{"compound": "La₃Re₂O₉", "space_group": "P1̄, #2", "method": "DFT (r2SCAN)", "mean Bader charge (La) [e]": 2.22, "mean Bader charge (Re) [e]": 2.19, "mean Bader charge (O) [e]": -1.23}
{"compound": "Mg2NiIn", "space_group": "P4/mmm", "method": "DFT (r2SCAN)", "mean Bader charge (Mg) [e]": 1.53, "mean Bader charge (Ni) [e]": -2.09, "mean Bader charge (In) [e]": -0.97}
{"compound": "Sr₆Y₂Ga₄O₁₅", "space_group": "C2, #5", "method": "DFT (r2SCAN)", "mean Bader charge (Sr) [e]": 1.61, "mean Bader charge (Y) [e]": 2.20, "mean Bader charge (Ga) [e]": 1.86, "mean Bader charge (O) [e]": -1.44}
{"compound": "NbW₄Cr", "space_group": "P4/mmm, #123", "method": "DFT (r2SCAN)", "mean Bader charge (Nb) [e]": 0.72, "mean Bader charge (W) [e]": -0.25, "mean Bader charge (Cr) [e]": 0.29}
{"compound": "Eu₃VO₆", "space_group": "Cmc2₁, #36", "method": "DFT (r2SCAN)", "mean Bader charge (Eu) [e]": 1.81, "mean Bader charge (V) [e]": 2.16, "mean Bader charge (O) [e]": -1.27}
{"compound": "La₄Bi₂AsSe", "space_group": "P2/m, #10", "method": "r2SCAN+rVV10", "mean Bader charge (La) [e]": 1.58, "mean Bader charge (Bi) [e]": -1.56, "mean Bader charge (As) [e]": -1.77, "mean Bader charge (Se) [e]": -1.44}
{"compound": "chalcopyrite-type zinc germanium phosphide", "method": "DFT (r2SCAN)", "mean Bader charge (Zn) [e]": 0.66, "mean Bader charge (Ge) [e]": 0.77, "mean Bader charge (P) [e]": -0.71}
{"compound": "Ba₃AlO", "space_group": "Pm3̄m, #221", "method": "r2SCAN+rVV10", "mean Bader charge (Ba) [e]": 1.12, "mean Bader charge (Al) [e]": -1.87, "mean Bader charge (O) [e]": -1.49}
{"compound": "Cs₂Pb₃F₈", "space_group": "C2/m, #12", "method": "DFT (r2SCAN)", "mean Bader charge (Cs) [e]": 0.92, "mean Bader charge (Pb) [e]": 1.58, "mean Bader charge (F) [e]": -0.82}
{"compound": "InTaSe4", "space_group": "C2/m", "method": "r2SCAN+rVV10", "mean Bader charge (In) [e]": 1.22, "mean Bader charge (Ta) [e]": 1.96, "mean Bader charge (Se) [e]": -0.80}
{"compound": "Li₂HPO₃·H₂O", "space_group": "P2₁/c, #14", "method": "r2SCAN+rVV10", "mean Bader charge (Li) [e]": 0.90, "mean Bader charge (H) [e]": 0.21, "mean Bader charge (P) [e]": 3.68, "mean Bader charge (O) [e]": -1.53}
{"compound": "BaLaS₂", "space_group": "P6₃/mmc, #194", "method": "r2SCAN+rVV10", "mean Bader charge (Ba) [e]": 1.28, "mean Bader charge (La) [e]": 1.72, "mean Bader charge (S) [e]": -1.50}
{"compound": "Sr₈Pd₂P", "space_group": "C2/m, #12", "method": "r2SCAN+rVV10", "mean Bader charge (Sr) [e]": 0.91, "mean Bader charge (Pd) [e]": -2.55, "mean Bader charge (P) [e]": -2.15}
{"compound": "TlGaUCl6", "space_group": "P-31c", "method": "r2SCAN+U", "mean Bader charge (Tl) [e]": 0.81, "mean Bader charge (Ga) [e]": 0.78, "mean Bader charge (U) [e]": 2.43, "mean Bader charge (Cl) [e]": -0.67}
{"compound": "Sr₃SeF₃", "space_group": "R3̄, #148", "method": "DFT (r2SCAN)", "mean Bader charge (Sr) [e]": 1.54, "mean Bader charge (Se) [e]": -1.51, "mean Bader charge (F) [e]": -0.89}
{"compound": "Ca₂PdZn₂", "space_group": "C2/c, #15", "method": "DFT (r2SCAN)", "mean Bader charge (Ca) [e]": 1.34, "mean Bader charge (Pd) [e]": -1.49, "mean Bader charge (Zn) [e]": -0.59}